{"compound": "tetragonal SrRe2Ge2", "space_group": "I4/mmm", "method": "DFT (r2SCAN)", "highest magnetic moment on any atom [μB]": 0.21, "μ_0M_s [T]": 0.07, "absolute value of the spin polarization at EF [%]": 14, "FM stabilisation energy against the most favourable competing order [meV per magnetic atom]": 1}
{"compound": "U3Sb2As3", "space_group": "P21/m", "method": "r²SCAN+rVV10", "highest magnetic moment on any atom [μB]": 2.27, "μ_0M_s [T]": 0.17, "absolute value of the spin polarization at EF [%]": 42, "FM stabilisation energy against the most favourable competing order [meV per magnetic atom]": -13}
{"compound": "cubic hafnium trifluoride (HfF3)", "space_group": "Pm-3m", "method": "r²SCAN+rVV10", "highest magnetic moment on any atom [μB]": 0.35, "μ_0M_s [T]": 0.15, "absolute value of the spin polarization at EF [%]": 88, "FM stabilisation energy against the most favourable competing order [meV per magnetic atom]": 28.3}
{"compound": "tetragonal Ba2CoTaO6", "space_group": "I4/mmm", "method": "r²SCAN+U", "highest magnetic moment on any atom [μB]": 2.99, "μ_0M_s [T]": 0.00, "FM stabilisation energy against the most favourable competing order [meV per magnetic atom]": -28}
{"compound": "Sc4NiTe2", "space_group": "I4/mcm", "method": "DFT (PBE)", "highest magnetic moment on any atom [μB]": 0.05, "μ_0M_s [T]": 0.03, "absolute value of the spin polarization at EF [%]": 17, "FM stabilisation energy against the most favourable competing order [meV per magnetic atom]": 0.0}
{"compound": "orthorhombic Re3Be2Si4", "space_group": "Immm", "method": "DFT (r2SCAN)", "remark": "the magnetic order is undecided", "highest magnetic moment on any atom [μB]": 0.08, "μ_0M_s [T]": 0.03, "absolute value of the spin polarization at EF [%]": 6, "FM stabilisation energy against the most favourable competing order [meV per magnetic atom]": 1}
{"compound": "Ba2Co2O5", "space_group": "P21/c", "method": "r²SCAN+U", "highest magnetic moment on any atom [μB]": 2.64, "μ_0M_s [T]": 0.00, "FM stabilisation energy against the most favourable competing order [meV per magnetic atom]": -202}
{"compound": "Mn2Cu3Al", "space_group": "P63/mmc", "measured": "Mn2Cu3Al (cubic, Fd-3m): ordered moment 4.5 μB (for Mn, 4.2 K)", "method": "DFT (r2SCAN)", "highest magnetic moment on any atom [μB]": 4.07, "μ_0M_s [T]": 0.00, "absolute value of the spin polarization at EF [%]": 0.0, "FM stabilisation energy against the most favourable competing order [meV per magnetic atom]": -156}